Simulation summary

- Fe$_3$Ni$_5$ in Cmmm: EAM (force field) Debye temperature Θ$_D$ from the average sound velocity 399.0 K